1. Al at the Σ19 (331)[1-10] symmetric tilt grain boundary in fcc Cu, substitutional at Cu site, 3.59 solute atoms/nm²: PBEsol + Landauer transport (remark: the same calculation in r2SCAN missed its lab check on pure metals' clean boundaries; may not be converged) ΔRA relative to the clean boundary 0.074 fΩ m², RA product 0.326 fΩ m², mean reflection coefficient for electrons 27.4 %, area-normalised Landauer conductance, G/A 0.8396 ×10¹⁵ S/m²